DFT results

Within r2SCAN, a neutral native Bi interstitial in hexagonal sodium bismuthide (P6_3/mmc) (simulation box of 24 atoms) is found to have a computed gap between filled and empty levels of 0.000 eV.
N incorporated on the O sublattice (site 4 of 4) in ordered Ge0.25Si0.75O2 (P2/m) (N doping level: 6.25%) was studied in PBE0@PBE, where its computed gap between filled and empty levels equals 3.283 eV, its net spin moment of the cell equals 1 μB and its largest spin moment on one atom equals 0.291 μB.